Simulation summary

Compound & Symmetry & System & Method & Remark & Theoretical band gap Eg [eV] \\
\hline
cubic ReRb2Cl6 & Fm-3m, No. 225 & (111) facet, film 23.0 angstroms in thickness & HSEsol & not the ground state & 2.83 \\
rhombohedral La8P3NS3 & R-3m, No. 166 & - & PBEsol & - & 0.00 \\
TiAu2 & I4/mmm & (101) surface, 6.3 Å film & PBEsol & - & 0.00 \\
tetragonal Pt4Rh5 & I4/mmm, No. 139 & - & HSE06 & - & 0.00 \\
tetragonal Ba4SbTe2Br & I4/mmm, No. 139 & (100) facet, film 13.8 angstroms in thickness & PBEsol & - & 0.63 \\
orthorhombic PtIr5Sc6 & Cmmm, No. 65 & (010) facet, film 6.6 angstroms in thickness & HSE06 & - & 0.00 \\
monoclinic TlCsF2 & C2/m, No. 12 & (001) facet, film 10.8 angstroms in thickness & HSE06 & - & 4.88 \\
orthorhombic W2MoTaB2 & Cmmm, No. 65 & - & PBEsol+DMFT & - & 0.00 \\
tetragonal NiLaAs2 & P4/nmm, No. 129 & (100) facet, film 4.0 angstroms in thickness & PBEsol+DMFT & - & 0.00 \\
orthorhombic VTiO4 & C222_1, No. 20 & (110) facet, film 13.8 angstroms in thickness & r2SCAN & - & 0.24 \\
NiRb2H4 & - & (100) film, roughly 9 angstroms thick, using the ordered phase's crystallographic axes, outermost hydrogen atoms replaced by fluorine & r2SCAN & - & 1.63 \\
monoclinic Mo2Nb6Ta & C2/m, No. 12 & (100) facet, film 4.9 angstroms in thickness & HSEsol & - & 0.00 \\
Hf2Nb2CN2 & Imm2 & (100) surface, 6.6 Å film & HSE03 & - & 0.00 \\
rhombohedral PtFe3 & R-3m, No. 166 & (0001) facet, film 3.4 angstroms in thickness & PBEsol & - & 0.00 \\
tetragonal InRu4Sc5 & P4/mmm, No. 123 & (101) facet, film 6.3 angstroms in thickness & HSE06 & - & 0.00 \\
beta-SrCN2 & R-3m, No. 166 & - & HSE06 & - & 4.36 \\
tetragonal AuPdZr4 & P4/mmm, No. 123 & (110) facet, film 9.3 angstroms in thickness & r²SCAN+D3(BJ)-ATM & - & 0.00 \\
hexagonal PdCrP & P-62m, No. 189 & (10-10) facet, film 10.9 angstroms in thickness & r2SCAN & - & 0.00 \\
tetragonal Al2MnCr & P4mm, No. 99 & - & HSEsol & - & 0.00 \\
orthorhombic Cd4SSe2Te & Amm2, No. 38 & - & vdW-DF3-opt1 & doubtful: the gap is so narrow that the bands may be crossed or inverted & 0.02 \\
Cd2Hg4Zn6Te9Se3 & Fmm2 & - & HSE06 & - & 0.99 \\
orthorhombic AgMg2Sr & Cmcm, No. 63 & (001) facet, film 8.4 angstroms in thickness & r2SCAN & - & 0.00 \\
Mg2Cd2S3Te & R3m & (11-20) surface, 4.2 Å film & r2SCAN & - & 2.89 \\
tetragonal Ti2HfC3 & I4/mmm, No. 139 & (110) facet, film 13.3 angstroms in thickness & r2SCAN & - & 0.00 \\